Simulation summary

formula, symmetry, system, functional, peak p-type ZT at 600 K with the lattice thermal conductivity scaled from 300 K
ZnAl2SnSb4, "I-42m, tetragonal", temperature: 300, "derived from AMSET without the carriers' screening of phonons (r2SCAN's bands fitted to HSE06's, with spin-orbit coupling), and from the phonons' Boltzmann equation (r2SCAN)", 0.23
Ag2InAlO4, "P-3m1, trigonal", -, "derived from AMSET without the carriers' screening of phonons (r2SCAN's bands fitted to HSE06's, with spin-orbit coupling), and from the phonons' Boltzmann equation (r2SCAN)", 0.14
CdBr, "P63/mmc, hexagonal", temperature: 300, "derived from AMSET without the carriers' screening of phonons (r2SCAN's bands fitted to HSE06's, with spin-orbit coupling), and from the phonons' Boltzmann equation (r2SCAN+rVV10)", 0.31
IrZnGa2, "P42nm, tetragonal", temperature: 300, "derived from AMSET without the carriers' screening of phonons (r2SCAN's bands fitted to HSE06's, with spin-orbit coupling), and from the phonons' Boltzmann equation (r2SCAN)", 0.45
Zn2AuInTe4, "I-4, tetragonal", "temperature: 600, bands: hse06, carriers: holes, doping: 19", "derived from AMSET without the carriers' screening of phonons (r2SCAN's bands fitted to HSE06's, with spin-orbit coupling), and from the phonons' Boltzmann equation (r2SCAN+rVV10)", 1.18
Hg2AsP3, "P21, monoclinic", "temperature: 600, bands: hse06, carriers: holes, doping: 19", "derived from AMSET without the carriers' screening of phonons (r2SCAN's bands fitted to HSE06's, with spin-orbit coupling), and from the phonons' Boltzmann equation (r2SCAN+rVV10)", 1.36
Sr2ZnAs2, "Ibam, orthorhombic", temperature: 300, "derived from AMSET without the carriers' screening of phonons (r2SCAN's bands fitted to HSE06's, with spin-orbit coupling), and from the phonons' Boltzmann equation (r2SCAN+rVV10)", 0.28
LuWB4, "Pbam, orthorhombic", temperature: 300, "derived from AMSET without the carriers' screening of phonons (r2SCAN's bands fitted to HSE06's, with spin-orbit coupling), and from the phonons' Boltzmann equation (r2SCAN)", 0.26
CuP2, P21/c, temperature: 300, "derived from AMSET without the carriers' screening of phonons (r2SCAN's bands fitted to HSE06's, with spin-orbit coupling), and from the phonons' Boltzmann equation (r2SCAN)", 2.73
BiThNSe2, "P4/nmm, tetragonal", temperature: 300, "derived from AMSET without the carriers' screening of phonons (r2SCAN's bands fitted to HSE06's, with spin-orbit coupling), and from the phonons' Boltzmann equation (r2SCAN+rVV10)", 0.39